{"formula": "GeTiTe3", "case": "neutral Te vacancy in a sheet, 30-atom cell", "xc": "DFT-PBEsol", "density of states within about 0.4 eV of the Fermi energy [states/eV per atom]": 0.642, "spin polarization near the Fermi level [%]": 10.34, "total spin moment m_s of the cell [μ_B]": 1.142, "maximum local spin moment [μ_B]": 0.313}